Computed values

Calculations on an orthorhombic Ta$_{2}$H$_{3}$(211) slab (space group No. 43) with r²SCAN yield a surface energy σ of 0.96 J/m^2.

Calculations on a hexagonal Ba$_{2}$SrC$_{6}$F$_{5}$(0001) slab (space group No. 194) with r²SCAN yield a surface energy σ of 0.44 J/m^2.

Calculations on a cubic Na$_{8}$Li(CN$_{2}$)$_{3}$(N$_{3}$)$_{3}$(100) slab (space group No. 221) with r²SCAN yield a surface energy σ of 0.55 J/m^2.

With r²SCAN, we obtain for the (20-29) surface of Cr3Tc2C4 (space group P63/mmc) (no spin) a surface energy σ of 3.40 J/m^2.

Calculations on the (100) face of cubic Cs$_{2}$WO$_{3}$(TeO$_{3}$) (space group No. 198) with r²SCAN yield a surface energy σ of 0.24 J/m^2.

With r²SCAN, we obtain for the (001) surface of GeAsTe (space group Pnna) a surface energy σ of 0.04 J/m^2.

Calculations on a rhombohedral KNb$_{3}$O$_{6}$(SeO$_{3}$)$_{2}$(0001) slab (space group No. 155) with r²SCAN yield a surface energy σ of 0.23 J/m^2.

With r²SCAN+rVV10, we obtain for a hexagonal Cu$_{3}$Sn$_{2}$Sb(10$\bar{1}$0) slab (space group No. 194) a surface energy σ of 0.91 J/m^2.